DFT results

When rhombohedral AlPd₄YMg₂ [R3̄m] is calculated with PET-OMAD-S (machine-learned potential), the formation energy is -0.8 eV/atom.

When LaY5Sb3As3 [Cm] is calculated with r2SCAN, the mean distance from Sb to its 6 nearest neighbours is 3.092 Å and the mean distance from As to its 6 nearest neighbours is 2.997 Å.

When the (100) tetragonal Sr₄SbTe₂Cl surface [I4/mmm] (t_film = 9.8 Å) is calculated with r2SCAN, the electron affinity is 2.2 eV.

When substitutional hydrogen on the oxygen site (H_O) (site 1 of 4) in monoclinic Al₄SrO₇ [C2/c] (1 in every 28 substituted) is calculated with r2SCAN, the calculated widest gap near the Fermi level is 4.927 eV and the calculated gap between filled and empty levels is 0.000 eV. In experiments on Al4SrO7 (C2/c), the optical gap is 5.11 eV (powder, doped with 15% Dy3+, combustion synthesis, UV absorption).

When a neutral vacancy on the cobalt sublattice (V_Co) (next to 12 Co) in cubic Co₇Ta [Fm3̄m] (32-atom simulation cell) is calculated with PBEsol (remark: doubtful), the net spin moment of the cell is 34.2 μB.

We ran r2SCAN on cubic PdGaV₆ [Pm3̄] and found that its volume is 14 Å³/atom.

When the (110) tetragonal CuNiRu₂ surface [P4/mmm] (t_film = 3.6 Å) is calculated with HSE06, the work function is 4.5 eV.

We ran LDA on substitutional cobalt on the silver site (Co_Ag) in monoclinic AgLaSeTe [P2₁/c] (25% Co doping) and found that its calculated gap between filled and empty levels is 0.000 eV.

We ran PBEsol on a neutral silver-on-yttrium antisite defect (Ag_Y) in tetragonal CuAgScY [P4mm] (32-atom supercell, referenced to the pure elements) and found that its formation energy is 0.6 eV.

When the (100) tetragonal BiIn₂Ti₅ surface [I4/mmm] (t_film = 4.2 Å) is calculated with r2SCAN, the work function is 4.1 eV.

When LaRhPdP2 [P4/nmm] is calculated with TM, the density of states within about 0.2 eV of the Fermi level is 0.387 states/eV per atom.

We ran HSE06 on the (110) tetragonal Al₃AuRu₂ surface [P4/mmm] (t_film = 10.9 Å) and found that its calculated band gap is 0.0 eV.